With PET-MAD-S 1.6 (machine-learned potential), we obtain for Mo4Nb5 [I4/mmm] an average volume per atom of 17.1 Å³/atom.

With PBEsol+DMFT, we obtain for Hf substituting for Ti in TiTaSn4 [I4/mcm] (1 in 4) a largest paramagnetic-state d-shell local moment at long times of 0.254 μ_B and a maximum short-time (τ = 0) d-shell moment of 1.621 μ_B.